Calculated properties

Crystal, Symmetry, Functional, Reflectivity at 450 nm [%], Reflectivity at 550 nm [%], Reflectivity at 633 nm [%], Reflectivity at 650 nm [%]
La3YAu4 intermetallic, "P4/mmm, no. 123", DFT-r2SCAN, 45, 66, 56, 56
titanium ruthenium arsenide (TiRuAs), "P-62m, no. 189", DFT-r2SCAN, 52, 56, 55, 55
Ba2MgAg4Sn3 intermetallic, "P-4m2, no. 115", DFT-r2SCAN, 44, 51, 57, 58
Ca3Ni2Ge8, Cmmm, DFT-r2SCAN, 57, 56, 58, 58
Li5Mg7 intermetallic, "C2/m, no. 12", DFT-r2SCAN, 82, 80, 77, 76
ScAl5 intermetallic, "Cmmm, no. 65", DFT-r2SCAN, 71, 71, 72, 72
Hf2Sn intermetallic, "Pnma, no. 62", DFT-r2SCAN, 50, 52, 53, 53
Sc6Cu5Al intermetallic, "Cmmm, no. 65", DFT-r2SCAN, 38, 41, 45, 46
La3TaPd12 intermetallic, "P4/mmm, no. 123", DFT-r2SCAN, 51, 52, 52, 52
Fe3Ni2Pd, Cmmm, DFT-r2SCAN, 57, 63, 64, 64
Sc4In3Sn intermetallic, "Pmm2, no. 25", DFT-r2SCAN, 38, 45, 48, 48
scandium palladium silicide (ScPd2Si2), "P4/nmm, no. 129", DFT-r2SCAN, 49, 48, 50, 48
zirconium nickel aluminum germanide (Zr3NiAl3Ge2), "P-62m, no. 189", DFT-r2SCAN, 48, 49, 53, 54
La2ScIr4Ge3, P-4m2, DFT-r2SCAN, 46, 44, 41, 40
YPd2Ga2, I4/mmm, DFT-r2SCAN, 39, 64, 72, 73
Mg3RhGa4 intermetallic, "C2/m, no. 12", DFT-r2SCAN, 60, 62, 64, 64
calcium nickel boride (CaNi6B4), "P-3m1, no. 164", DFT-r2SCAN, 40, 48, 48, 48
CaLa2Au intermetallic, "Cmcm, no. 63", DFT-r2SCAN, 53, 65, 65, 64
CsCl-type ErMg, -, DFT-r2SCAN, 53, 55, 55, 56
NaLaGa4 intermetallic, "P-6m2, no. 187", DFT-r2SCAN, 62, 62, 64, 63
NbAu4, I4/mmm, DFT-r2SCAN, 49, 57, 65, 67
TaZnAl4 intermetallic, "Pmmm, no. 47", DFT-r2SCAN, 65, 65, 60, 60
Ta2PdAl3 intermetallic, "P63/mmc, no. 194", DFT-r2SCAN, 51, 50, 52, 51
HfZr5, P6/mmm, DFT-r2SCAN, 58, 58, 55, 55